First-principles data

Task: estimate the HSE06 result for zinc-blende GaAs (F-43m).
Answer: distance from Ga to As (the 4 nearest As) 2.45 Å and stretching force constant between Ga and As (the 4 nearest As) 6.1 eV/Å²